DFT results

## gas-phase dissociation SiF3(NHMe) → SiF3 + NHMe
r2SCAN-D4//ωB97X-D3(BJ) results
remark: not checked against measurements
bond dissociation energy at 0 K: 4.46 eV

## gas-phase dissociation FeCp(SiH3)(CO)2 → Fe(SiH3)(CO)2 + Cp
PBE0-D3(BJ)//ωB97X-D3(BJ) results
remark: not checked against measurements; the double hybrid and the other functionals disagree; a ground state's spin is unsure
bond dissociation energy at 0 K: 4.11 eV

## gas-phase dissociation SnMe(OMe)3 → Sn(OMe)3 + CH3
r2SCAN-D4//ωB97X-D3(BJ) results
remark: not checked against measurements
bond dissociation energy at 0 K: 2.48 eV

## vapor-phase B(CF3)2 splitting into neutral B(CF3) and CF3 fragments
ωB97M-V//ωB97X-D3(BJ) results
remark: not checked against measurements
bond dissociation energy at 0 K: 3.24 eV